Computed values

TlPb<sub>2</sub>Te<sub>2</sub>Cl (I4/mmm) by r2SCAN meta-GGA → magnetic moment per atom 0.00 μB per atom
Mg<sub>4</sub>Cd<sub>2</sub>In<sub>2</sub>Te (I4/mmm) by r2SCAN meta-GGA → magnetic moment per atom 0.00 μB per atom
Ba2SbI (R-3m) by r²SCAN+rVV10 → magnetic moment per atom 0.00 μB per atom
MoTeSe (Pnma) by r2SCAN meta-GGA → magnetic moment per atom 0.00 μB per atom
YPd<sub>2</sub>Cu<sub>3</sub> (P6/mmm) by DFT (PBE) → magnetic moment per atom 0.00 μB per atom
LiLu(CN<sub>2</sub>)<sub>2</sub> (C2/m) by HSE06 hybrid DFT → magnetic moment per atom 0.00 μB per atom
CaOsBeH<sub>6</sub> (P3m1) by DFT (PBE) → magnetic moment per atom 0.00 μB per atom
Ca2CoMoO6 (calcium cobalt molybdenum oxide) (R3) by r²SCAN+U → magnetic moment per atom 0.00 μB per atom
Ni<sub>4</sub>UO<sub>5</sub> (I4/m) by r²SCAN+U (remark: the magnetic order is undecided) → magnetic moment per atom 0.16 μB per atom
selenium (Pbca) by rev-vdW-DF2 → magnetic moment per atom 0.00 μB per atom
Li3BaCd2 (P6/mmm) by DFT (PBEsol) → magnetic moment per atom 0.00 μB per atom
TaC2O4 (C2/m) by r²SCAN+rVV10 → magnetic moment per atom 0.00 μB per atom
Hf<sub>3</sub>SiN (Cmcm) by r2SCAN meta-GGA → magnetic moment per atom 0.00 μB per atom
Ba<sub>3</sub>Al<sub>2</sub>F<sub>12</sub> (Pnnm) by r2SCAN meta-GGA → magnetic moment per atom 0.00 μB per atom
GeS2 (P42/nmc) by r2SCAN meta-GGA → magnetic moment per atom 0.00 μB per atom
Sr<sub>3</sub>PbS<sub>4</sub> (Pm-3m) by HSE06 hybrid DFT → magnetic moment per atom 0.00 μB per atom
LaPd2P2 (I4/mmm) by optB86b-vdW → magnetic moment per atom 0.00 μB per atom
CsBrF (P4/mmm) by rev-vdW-DF2 → magnetic moment per atom 0.00 μB per atom
Sc<sub>2</sub>ReC<sub>2</sub>N (P6<sub>3</sub>/mmc) by r2SCAN meta-GGA → magnetic moment per atom 0.00 μB per atom
Na2Sb (P-62m) by r2SCAN meta-GGA → magnetic moment per atom 0.00 μB per atom
Th<sub>2</sub>PtC<sub>2</sub> (I4/mmm) by DFT (PBE) → magnetic moment per atom 0.00 μB per atom
LuMg<sub>2</sub>Ni (Cmcm) by r2SCAN meta-GGA → magnetic moment per atom 0.00 μB per atom
BiSbF<sub>6</sub> (Pm) by r²SCAN+rVV10 → magnetic moment per atom 0.00 μB per atom
Cs3BP2 (C2/c) by r²SCAN+rVV10 → magnetic moment per atom 0.00 μB per atom
CoSCl6 (R-3) by r2SCAN meta-GGA → magnetic moment per atom 0.00 μB per atom
Sc2Zr4O2Se9 (C2/m) by r²SCAN+rVV10 → magnetic moment per atom 0.00 μB per atom
NbWO5Cl (Pm) by r²SCAN+rVV10 → magnetic moment per atom 0.00 μB per atom
ZrTiN (Imma) by r2SCAN meta-GGA → magnetic moment per atom 0.00 μB per atom
TiMoRu2As2 (P-4m2) by r2SCAN meta-GGA → magnetic moment per atom 0.00 μB per atom
Ba<sub>2</sub>AuTl (Fm-3m) by r2SCAN meta-GGA → magnetic moment per atom 0.00 μB per atom
CuZrTe2 (P3m1) by r2SCAN meta-GGA → magnetic moment per atom 0.20 μB per atom
PbMnTeI<sub>2</sub> (P3m1) by r²SCAN+rVV10 → magnetic moment per atom 0.00 μB per atom